Calculated properties

compound	symmetry	system	theory	remark	result
GeSi7	P-43m, cubic	-3.6% equibiaxial strain in (001)	r2SCAN meta-GGA	without LO-TO splitting	highest zone-center phonon 536 cm⁻¹
Al8P5As3	Pm, monoclinic	keeping the Ga8P5As3 lattice	GGA-PBE	-	mean distance to the nearest neighbour 2.402 Å; mean distance from the Al site to its 4 nearest neighbours 2.422 Å
Li2HCl	R-3m	+1% uniaxial strain along [1-100]	MACE-MPA-0 (machine-learned potential)	-	energy relative to the unstrained cell 0.100 meV/atom; uniaxial stress, positive in tension 0.221 GPa
Li2Ca4ZnCd intermetallic	R-3m, rhombohedral	-	WC	-	density of states within about 0.2 eV of the Fermi level 0.976 states/eV per atom